Simulation summary

1. first intermediate in Hf–O bond rupture by aqueous HF<sub>2</sub>⁻ attack on a Hf(OH)F<sub>2</sub>–OHf(OH)<sub>3</sub> cluster representing HfO<sub>2</sub>, 3 further explicit waters, etchant at 1 mol/L, a path on which the metal first binds the new group; at this point: with the bond whole and a new group other than water on the metal: ωB97M-V/SMD//B3LYP-D4 bond order (Wiberg) of the Hf–O linkage to the departing fragment 0.49, IAO partial charge of the central Hf 1.84 e, net atomic charge of the leaving O from IAO population analysis -0.82 e